Computed values

PBEsol ΔSCF on r²SCAN geometries gives boron substituting for indium (BIn) in cubic indium monophosphide (F-43m) (charge 0, atom: P with 1 B at 2.08 Å and 3 In at 2.62 Å, 2.1 Å from the defect) (remark: such values missed their lab check, which had only other elements; one k-point can split like atoms by about 0.3 eV) a P 2p core-level shift relative to the perfect crystal of 0.33 eV.
r²SCAN ΔSCF predicts that a pair made of phosphorus substituting for silicon and an interstitial hydrogen atom (P$_\text{Si}$–H$_\text{i}$) in beta-trisilicon tetranitride (P6$_{3}$/m) (charge -2, atom: P with 2 N at 1.79 to 1.81 Å and 1 Si at 2.23 Å, part of the defect) (remark: such values missed their lab check, which had only other elements) has a P 2p XPS chemical shift vs. P on the Si site (q = +1) of -6.49 eV, a P 2p initial-state CLS vs. P_Si (q = +1) of -6.21 eV and a core-hole screening contribution to the P 2p binding-energy shift with respect to substitutional P_Si with charge +1 of -0.28 eV.